Calculated properties

Formula  Symmetry  Case  Functional  Remark  Result
copper (Cu)  Fm3̄m  B_i-O_i defect pair, 108-site supercell  PBEsol on rescaled r²SCAN geometries  not checked against measurements; the lone B has another site of nearly the same energy  E_bind for the most energetically favourable geometry found (positive if bound) 0.247 eV
molybdenum (Mo)  Im3̄m  interstitial C paired with Al substituting for Mo, 108-site supercell  RPBE on rescaled r²SCAN geometries  not checked against measurements; the interaction reaches far, so further shells and periodic images may matter  E_bind for the most energetically favourable geometry found (positive if bound) 0.347 eV
single Mn atom on freestanding 1T-HfS₂ monolayer with two S vacancies at nearest sites on opposite faces  -  -  RPBE on r²SCAN+rVV10 geometries  the same calculation in r2SCAN+rVV10 missed its lab check  E_sheet + E_free atom − E_sheet+atom at the most stable site 2.47 eV; saddle-point energy for passing through, measured from the free-atom limit -0.70 eV; most favorable site energy, adatom on the perfect sheet as reference -0.44 eV; energy relative to an adatom on the pristine sheet at the transition state for passing through 1.33 eV
single Mn atom on freestanding 1T-HfSe₂ monolayer with two Se vacancies at nearest sites on opposite faces  -  -  r²SCAN+rVV10  this method missed its lab check; the empty opening is metastable  E_sheet + E_free atom − E_sheet+atom at the most stable site 2.86 eV; energy relative to bulk Mn at its deepest site 0.59 eV; most favorable site energy, adatom on the perfect sheet as reference -0.79 eV
one Mo adatom on free-standing monolayer 1H-MoS₂ with two S vacancies, one per face at the closest possible separation, under 2% biaxial tensile strain  -  -  HSE06+rVV10 on r²SCAN+rVV10 geometries  the same calculation in r2SCAN+rVV10 missed its lab check  E_sheet + E_free atom − E_sheet+atom at the most stable site 4.30 eV; saddle-point energy for passing through, measured from the free-atom limit -2.50 eV; most favorable site energy, adatom on the perfect sheet as reference -2.82 eV; energy relative to an adatom on the pristine sheet at the transition state for passing through -1.02 eV
ruthenium (Ru)  P6₃/mmc  interstitial H paired with Al substituting for Ru, 96-site supercell, 4.28 Å apart, sharing 1 host neighbour, H beside 6 Ru  PBEsol on rescaled r²SCAN geometries  not checked against measurements  pair binding energy (positive when binding is favorable) -0.006 eV
one Ga atom on a free-standing 1H-MoS₂ sheet with an O impurity on one S site of the upper surface  -  -  rev-vdW-DF2 on r²SCAN+rVV10 geometries  the same calculation in r2SCAN+rVV10 missed its lab check  E_sheet + E_free atom − E_sheet+atom at the most stable site 1.73 eV; saddle-point energy for passing through, measured from the free-atom limit 3.76 eV; most favorable site energy, adatom on the perfect sheet as reference -0.41 eV; energy relative to an adatom on the pristine sheet at the transition state for passing through 5.07 eV
lone Au atom on free-standing defective graphene with a two-atom vacancy  -  -  r²SCAN+rVV10  this method missed its lab check  E_sheet + E_free atom − E_sheet+atom at the most stable site 5.08 eV; saddle-point energy for passing through, measured from the free-atom limit -5.08 eV; energy relative to bulk Au at its deepest site -1.27 eV; saddle-point energy for Au permeation through the sheet, relative to bulk Au -1.27 eV; most favorable site energy, adatom on the perfect sheet as reference -4.58 eV; energy relative to an adatom on the pristine sheet at the transition state for passing through -4.58 eV
one Au atom on an unsupported 1H-MoS₂ monolayer in which a single Mo is replaced with Re  -  -  r²SCAN+rVV10  this method missed its lab check  E_sheet + E_free atom − E_sheet+atom at the most stable site 1.44 eV; saddle-point energy for passing through, measured from the free-atom limit 3.90 eV; energy relative to bulk Au at its deepest site 2.37 eV; saddle-point energy for Au permeation through the sheet, relative to bulk Au 7.71 eV; most favorable site energy, adatom on the perfect sheet as reference -0.40 eV; energy relative to an adatom on the pristine sheet at the transition state for passing through 4.94 eV
one Ir atom on free-standing pristine graphene, at 4% biaxial tension  -  -  RPBE on r²SCAN+rVV10 geometries  the same calculation in r2SCAN+rVV10 missed its lab check  E_sheet + E_free atom − E_sheet+atom at the most stable site 0.95 eV; saddle-point energy for passing through, measured from the free-atom limit 4.57 eV
single K atom on freestanding 1H-WS₂ monolayer with two adjacent S vacancies in the top S layer  -  -  r²SCAN+rVV10  this method missed its lab check  E_sheet + E_free atom − E_sheet+atom at the most stable site 2.90 eV; saddle-point energy for passing through, measured from the free-atom limit 7.07 eV; energy relative to bulk K at its deepest site -1.98 eV; saddle-point energy for K permeation through the sheet, relative to bulk K 7.99 eV; most favorable site energy, adatom on the perfect sheet as reference -1.42 eV; energy relative to an adatom on the pristine sheet at the transition state for passing through 8.55 eV
aluminum (Al)  Fm3̄m  interstitial H paired with Ti substituting for Al, 108-site supercell, 4.32 Å apart, sharing 1 host neighbour, H beside 4 Al  RPBE on rescaled r²SCAN geometries  not checked against measurements; takes r2SCAN's k-mesh correction, which is too large for this functional; may not be converged with the k-mesh  pair binding energy (positive when binding is favorable) -0.028 eV
Al adatom on a free-standing 1H-WSe₂ monolayer with a V_Se2 column vacancy (top and bottom Se of the same column missing)  -  -  rev-vdW-DF2 on r²SCAN+rVV10 geometries  the same calculation in r2SCAN+rVV10 missed its lab check  E_sheet + E_free atom − E_sheet+atom at the most stable site 1.89 eV; saddle-point energy for passing through, measured from the free-atom limit -0.06 eV; most favorable site energy, adatom on the perfect sheet as reference -1.00 eV; energy relative to an adatom on the pristine sheet at the transition state for passing through 0.83 eV
single rhodium adatom on suspended monolayer PtSe₂ (1T polytype) without defects  -  -  rev-vdW-DF2 on r²SCAN+rVV10 geometries  the same calculation in r2SCAN+rVV10 missed its lab check; may not be converged  E_sheet + E_free atom − E_sheet+atom at the most stable site 3.73 eV; saddle-point energy for passing through, measured from the free-atom limit -2.29 eV
single Ti atom on freestanding monolayer 1H-WS₂ with one W and its six coordinating S atoms removed  -  -  rev-vdW-DF2 on r²SCAN+rVV10 geometries  the same calculation in r2SCAN+rVV10 missed its lab check; includes a lasting relaxation of the sheet; the empty opening is metastable  E_sheet + E_free atom − E_sheet+atom at the most stable site 7.79 eV; saddle-point energy for passing through, measured from the free-atom limit -7.65 eV; most favorable site energy, adatom on the perfect sheet as reference -5.62 eV; energy relative to an adatom on the pristine sheet at the transition state for passing through -5.49 eV
one Co atom on free-standing graphene with a Stone-Wales defect  -  -  HSE06+rVV10 on r²SCAN+rVV10 geometries  the same calculation in r2SCAN+rVV10 missed its lab check  E_sheet + E_free atom − E_sheet+atom at the most stable site 0.65 eV; saddle-point energy for passing through, measured from the free-atom limit 2.64 eV; most favorable site energy, adatom on the perfect sheet as reference -0.38 eV; energy relative to an adatom on the pristine sheet at the transition state for passing through 2.91 eV
one Cu atom on free-standing graphene with a four-atom hole (one C and its three neighbours)  -  -  rev-vdW-DF2 on r²SCAN+rVV10 geometries  the same calculation in r2SCAN+rVV10 missed its lab check  E_sheet + E_free atom − E_sheet+atom at the most stable site 1.98 eV; most favorable site energy, adatom on the perfect sheet as reference -1.60 eV
one In atom on a free-standing trigonal-prismatic (1H) WSe₂ monolayer missing one Se atom from its upper face  -  -  r²SCAN+rVV10  this method missed its lab check  E_sheet + E_free atom − E_sheet+atom at the most stable site 2.31 eV; saddle-point energy for passing through, measured from the free-atom limit 3.76 eV; energy relative to bulk In at its deepest site 0.34 eV; saddle-point energy for In permeation through the sheet, relative to bulk In 6.40 eV; most favorable site energy, adatom on the perfect sheet as reference -1.48 eV; energy relative to an adatom on the pristine sheet at the transition state for passing through 4.58 eV
one Hf atom on a free-standing trigonal-prismatic (1H) NbS₂ monolayer missing one S atom from its upper face  -  -  rev-vdW-DF2  the same calculation in r2SCAN+rVV10 missed its lab check; a site away from the opening is lower  E_sheet + E_free atom − E_sheet+atom at the most stable site 6.97 eV; energy relative to bulk Hf at its deepest site -0.49 eV; most favorable site energy, adatom on the perfect sheet as reference 0.76 eV
one V atom on free-standing graphene with a divacancy whose 4 rim atoms are replaced by N  -  -  HSE06+rVV10 on r²SCAN+rVV10 geometries  the same calculation in r2SCAN+rVV10 missed its lab check  E_sheet + E_free atom − E_sheet+atom at the most stable site 7.71 eV; saddle-point energy for passing through, measured from the free-atom limit -7.68 eV; most favorable site energy, adatom on the perfect sheet as reference -6.96 eV; energy relative to an adatom on the pristine sheet at the transition state for passing through -6.92 eV
one Pt atom on free-standing graphene with a single C vacancy under 4% biaxial tensile strain  -  -  rev-vdW-DF2 on r²SCAN+rVV10 geometries  the same calculation in r2SCAN+rVV10 missed its lab check  E_sheet + E_free atom − E_sheet+atom at the most stable site 8.51 eV; saddle-point energy for passing through, measured from the free-atom limit -6.93 eV; most favorable site energy, adatom on the perfect sheet as reference -6.38 eV; energy relative to an adatom on the pristine sheet at the transition state for passing through -4.80 eV
CuAl2  I4/mcm  Ti-Ti pair (Ti on Al's site), θ phase structure, 96-site supercell  r2SCAN meta-GGA  not checked against measurements  E_bind for the most energetically favourable geometry found (positive if bound) 0.148 eV
one Ag adatom on free-standing monolayer h-BN with a four-atom hole (one N and its three neighbours) whose 6 rim atoms are replaced by O  -  -  RPBE on r²SCAN+rVV10 geometries  the same calculation in r2SCAN+rVV10 missed its lab check  E_sheet + E_free atom − E_sheet+atom at the most stable site -0.26 eV; saddle-point energy for passing through, measured from the free-atom limit 1.54 eV; most favorable site energy, adatom on the perfect sheet as reference 0.04 eV; energy relative to an adatom on the pristine sheet at the transition state for passing through 1.31 eV
one Al atom on a free-standing 1H-WS₂ monolayer with an S tetravacancy, two adjacent sites vacant in both the top and bottom faces  -  -  RPBE on r²SCAN+rVV10 geometries  the same calculation in r2SCAN+rVV10 missed its lab check  E_sheet + E_free atom − E_sheet+atom at the most stable site 2.08 eV; saddle-point energy for passing through, measured from the free-atom limit -0.76 eV; most favorable site energy, adatom on the perfect sheet as reference -1.57 eV; energy relative to an adatom on the pristine sheet at the transition state for passing through -0.26 eV